First-principles data

* CoSi (space group P2_13), freestanding 0.62 nm thick membrane with (110) surface orientation, made, 12 atomic layers, both faces Si-terminated and cut 0.58 Å above the next Co/Si layer, with 3.7 N atoms/nm² adsorbed in an ordered layer on the top face: PBEsol on rescaled r²SCAN geometries (remark: not checked against measurements) surface binding energy per adsorbed N atom with respect to ½ N2 (negative if favourable, not ZPE-corrected) -0.09 eV
* MoP (space group P-6m2), freestanding 0.65 nm thick membrane with (11-20) surface orientation, made, 4 atomic layers, with 5.6 N atoms/nm² adsorbed in an ordered layer on the top face: RPBE on rescaled r²SCAN geometries (remark: not checked against measurements) surface binding energy per adsorbed N atom with respect to ½ N2 (negative if favourable, not ZPE-corrected) -0.11 eV